Computed values

Formula & Space group & Method & B$_{0}$ [GPa] \\
\hline
Y$_{2}$HfNiCu$_{2}$Al$_{3}$ & Amm2 & r²SCAN & 103 \\
Co$_{7}$(HPO$_{4}$)$_{4}$(PO$_{4}$)$_{2}$ & P$\bar{1}$ & r²SCAN+U & 115 \\